YFe2GeSi (I4mm) was studied in HSE06 (remark: doubtful: the run may have ended in a false, metastable or unconverged electronic or spin state), where its density of states within about 0.2 eV of the Fermi level equals 0.244 states/eV per atom, its spin polarisation near the Fermi level equals 32.07 % and its largest spin moment on one atom equals 1.578 μB.
Within LDA, IrRh2Al3 (P4/mmm) is found to have a density of states within about 0.2 eV of the Fermi level of 0.273 states/eV per atom.